Computed values

We ran DFT (PBEsol) on Cd3Y3AgCuZn (P-6) and found that its average DOS within approximately ±0.2 eV of the Fermi level is 0.752 states/eV per atom. When MgAu2Ga (Fm-3m) (on the lattice of MgAu2Al) is calculated with DFT-LDA, the average DOS within approximately ±0.2 eV of the Fermi level is 0.291 states/eV per atom. When Zr2S3 (C2/m) (-1.5% uniaxial strain along [100]) is calculated with DFT (PBEsol), the average DOS within approximately ±0.2 eV of the Fermi level is 0.434 states/eV per atom, the strain energy is 1.689 meV/atom and the longitudinal stress in uniaxial tension (+) or compression (−) is -1.874 GPa. We ran DFT (r2SCAN) on arsenic monosulfide (AsS) (P6_3/mmc) (at 4.5 GPa) and found that its average DOS within approximately ±0.2 eV of the Fermi level is 0.419 states/eV per atom. When Ta2ReS6 (Cm) is calculated with rVV10, the average DOS within approximately ±0.2 eV of the Fermi level is 0.400 states/eV per atom, the modulus of rigidity (Hill average) is 33.26 GPa, the Young's modulus (Voigt–Reuss–Hill average) is 83.38 GPa and the VRH Poisson's ratio is 0.254. We ran HISS on Al2AgS4 (P-42m) (+1.5% biaxial strain in the (001) plane) and found that its average DOS within approximately ±0.2 eV of the Fermi level is 0.533 states/eV per atom, its strain energy is 2.939 meV/atom and its average in-plane normal stress (+ tensile, − compressive) is 1.297 GPa. We ran DFT (r2SCAN) on A15 SnV3 (-1.2% uniaxial strain along [111]) and found that its average DOS within approximately ±0.2 eV of the Fermi level is 1.415 states/eV per atom, its strain energy is 0.454 meV/atom and its longitudinal stress in uniaxial tension (+) or compression (−) is -0.528 GPa. When D022 Pd3Ta (+0.8% uniaxial strain along [100]) is calculated with DFT (PBEsol), the average DOS within approximately ±0.2 eV of the Fermi level is 0.360 states/eV per atom, the mean Fermi speed is 5.262 10⁵ m/s, the strain energy is 0.477 meV/atom and the longitudinal stress in uniaxial tension (+) or compression (−) is 1.397 GPa. When SnGd3C (Pm-3m) is calculated with hybrid DFT (HSE06), the average DOS within approximately ±0.2 eV of the Fermi level is 0.255 states/eV per atom, the spin polarization near EF is 42.04 % and the maximum site-projected spin moment is 6.984 Bohr magnetons. We ran hybrid DFT (HSE06) on beta-WB (Cmcm) (-0.8% uniaxial strain along [010]) and found that its average DOS within approximately ±0.2 eV of the Fermi level is 0.309 states/eV per atom, its mean Fermi speed is 8.113 10⁵ m/s, its strain energy is 0.866 meV/atom and its longitudinal stress in uniaxial tension (+) or compression (−) is -3.366 GPa. We ran DFT (PBEsol) on InMn2Rh3 (P4/mmm) (-0.8% uniaxial strain along [001]) and found that its average DOS within approximately ±0.2 eV of the Fermi level is 0.620 states/eV per atom, its spin polarization near EF is 76.12 %, its maximum site-projected spin moment is 3.420 Bohr magnetons, its magnetocrystalline anisotropy energy (MAE, easy axis positive) is 0.078 meV/atom, its E_MCA/V (easy axis positive) is 0.880 MJ/m³ and its local orbital moment on the most magnetic species is 0.028 Bohr magnetons. When HfWTi3C5 (R3m) is calculated with AM05, the average DOS within approximately ±0.2 eV of the Fermi level is 0.255 states/eV per atom.